Calculated properties

crystal  symmetry  case  method  volume per atom [Å³/atom]
Cu2SrN2  P2/m  biaxially strained by +0.75% in the (010) plane  SevenNet-0 (machine-learned potential)  14.4
AlGaAg2S4  Ama2  -  SevenNet-l3i5+D3(BJ) (machine-learned potential)  21.3